Computed values

Formula, Symmetry, Method, Result
AuAc₄LiO₈, "Cmmm, #65", HSE, calculated minimum direct band gap 3.16 eV; bandgap calculated with spin–orbit coupling (SOC) 3.01 eV; calculated minimum direct band gap with spin-orbit coupling 3.08 eV
Cd₂SrRb₂S₄, "C2/m, #12", r²SCAN+rVV10 shifted to the HSE06 gap, "RI at 589 nm (8° from the c axis) 2.13; n (E ∥ b, λ = 589 nm) 2.17; refractive index nearly perpendicular to (100) at a wavelength of 589 nm 2.19"